Computed values

[harmonic transition-state theory on rev-vdW-DF2] loss of one Cl atom from adsorbed SiH₂Cl to the surface, forming SiH₂* and Cl*, on Si-terminated MoSi₂(112) in the tetragonal phase (remark: this method missed its lab check on barriers; the saddle is mainly another motion than the bond's breaking): log10 of the forward rate coefficient in s⁻¹ at 200 °C = 4.5, log10 of the forward rate coefficient in s⁻¹ at 300 °C = 5.8, log10 of the forward rate coefficient in s⁻¹ at 400 °C = 6.8, common logarithm of the rate constant of the back reaction in s⁻¹ per site, at 300 °C and unit coverages = 2.0
[PBE0-D3(BJ)//ωB97X-D3(BJ)] gas-phase DEA channel MoF₄(OH) + e⁻ → MoF₄ + OH⁻ (remark: not checked against measurements): thermodynamic threshold energy at 0 K = 1.69 eV
[PBEsol (partly with r2SCAN force constants) + T-matrix] boron nitride in F4̄3m, Ta_B, charge-neutral, N↑ − N↓ = 2 (remark: not checked against measurements; leaves out scattering by the defect's spin or reorientation; rough, as a distortion around the defect is nearly unstable; the force constants are rough): ν_res for phonon scattering = 1.3 THz
[HSE06 + one-dimensional multiphonon theory] IGZO in P2/m, P_O, cations ordered, O site, first shell of 3 In + 1 Zn with mean distance 2.12 Å, m_tot = 0 μB at q = +7 and 1 μB at q = +6, metastable (not lowest-energy) state at q = +7 (remark: it has rearranged away from the named sites; one charge is never the lowest (negative U); an unsure charge correction; one vibration describes it poorly; from an extrapolated curve; near or past the s-wave limit, so it only shows fast capture; such values missed their lab check badly, and real capture can be far faster): direct multiphonon electron capture cross-section at room temperature, charge state +7 = 2.9e-13 cm², direct multiphonon electron capture cross-section at 150 K, charge state +7 = 1.1e-13 cm², direct multiphonon electron capture cross-section at 450 K, charge state +7 = 5.7e-13 cm², electron capture coefficient C_n at room temperature by direct multiphonon capture, initial charge state +7 = 6.9e-06 cm³/s, E_a of the electron capture cross section around 300 K, defect initially in charge state +7 = 0.04 eV